First-principles data

Formula & Symmetry & Case & Functional & Theoretical direct gap Eg,dir [eV] \\
\hline
AlB3N2P2 & R3m & on the lattice of AlB3N2As2 & PBEsol & 0.598 \\